When Mg5RhZn (P4/mmm) is calculated with HSE12s, the bulk modulus B is 52 GPa. When Mn2C (P63/mmc) (on the lattice of Mn2N) is calculated with DFT-r2SCAN, the bulk modulus B is 359 GPa. When H4NI (P4/nmm) is calculated with rev-vdW-DF2, the bulk modulus B is 12 GPa. Experimentally, H4NI (8-coordinate, Pm-3m) has a bulk modulus of 18.8 GPa (8-coordinate polymorph). When Cs2CdF4 (I4/mmm) (in the Cs2MnF4 lattice) is calculated with DFT-HSE06, the bulk modulus B is 51 GPa. When Ti2Co7 (Fmmm) is calculated with DFT-r2SCAN (remark: doubtful), the bulk modulus B is 178 GPa. When Sn3CoNi12 (P4/mmm) is calculated with SevenNet-0 (machine-learned potential), the bulk modulus B is 185 GPa. We ran DFT-PBEsol on Bi3O (P6_3/mcm) and found that its bulk modulus B is 75 GPa. When Al4N2AsSb (Pmm2) is calculated with DFT-PBEsol, the bulk modulus B is 98 GPa.